Compound, Symmetry, Method, Enthalpy of formation [eV per atom]
BiInSc4N2, "P-6m2, no. 187", r2SCAN, -1.3
AlCoLiF6, "P42nm, no. 102", r2SCAN+U, -3.2
Co2Zr2Hf, "P4/mbm, no. 127", r2SCAN, -0.1
RhNiLa2O6, "C2/m, no. 12", r2SCAN+U, -2.5
Ta4MnC2S4, "P2/m, no. 10", r2SCAN, -1.0
YUSi2O8, I-4m2, r2SCAN+U, -3.4
Co7Ti2, "Fmmm, no. 69", r2SCAN, -0.1
GaAgMg, "I4mm, no. 107", r2SCAN, -0.1
RuCoSc2, "P4/mmm, no. 123", r2SCAN, -0.4
Mg2YLa9, "P4/mmm, no. 123", r2SCAN, 0.0
Ir3Mg3Gd2La, "Amm2, no. 38", r2SCAN, -0.7
CoCu2YSr2O7, "Fmmm, no. 69", r2SCAN+U, -2.2